First-principles data

HfNbB3 (Cmcm) by r2SCAN → surface energy of the lowest termination of the easiest face at the B-rich limit 3.44 J/m², work function of the lowest termination of the easiest face at the B-rich limit 3.97 eV
Re7B3 (rhenium boride) (P6_3mc, #186) by r2SCAN → surface energy of the lowest termination of the easiest face at the B-rich limit 3.38 J/m², work function of the lowest termination of the easiest face at the B-rich limit 4.64 eV
W2B3 (tungsten boride) (Imm2, #44) by r2SCAN → surface energy of the lowest termination of the easiest face at the B-rich limit 1.83 J/m², work function of the lowest termination of the easiest face at the B-rich limit 4.45 eV
TaB (Cmcm) by r2SCAN → surface energy of the lowest termination of the easiest face at the B-rich limit 3.36 J/m², work function of the lowest termination of the easiest face at the B-rich limit 4.85 eV